First-principles data

crystal & symmetry & functional & remark & result \\
\hline
NaSrCaInBr6 & R3 & LDA & doubtful: it relaxed to a cell whose proportions differ from the given one's by over 8% & hole mass (harmonic mean over directions) 2.045 m_e \\
tetragonal VPd2Pt & P4/mmm, no. 123 & SCAN & doubtful: it includes the strain energy of another functional's geometry & energy of mixing from VPt3 and VPd3 in the Pm-3m structure -37.20 meV/atom \\
cubic MgPtZnIn & F-43m, no. 216 & r2SCAN & - & computed band gap 0.00 eV \\
tetragonal Sb2O2Te & I4/mmm, no. 139 & LDA & - & volume 17.9 Å³/atom \\
orthorhombic La2Au4Zn2GaSn & C222, no. 21 & optB88-vdW & - & density of states within about 0.4 eV of the Fermi level 0.581 states/eV per atom; energy of mixing from LaAu2ZnGa and LaAu2ZnSn in the I-4m2 structure 1.306 meV/atom \\
monoclinic CaBi2S4 & C2/m, no. 12 & r2SCAN & - & computed band gap 1.70 eV \\
trigonal In5AlSb5As & P3m1, no. 156 & PET-OMAD-S (machine-learned potential) & - & volume 32.6 Å³/atom \\
Na2O & Fm-3m & PBEsol & - & lowest optical phonon at the zone centre (negative if imaginary) 238.3 cm⁻¹; mean lattice thermal conductivity at 300 K 8.146 W/(m K); mean lattice thermal conductivity at 300 K with a single isotope of each element 8.147 W/(m K) \\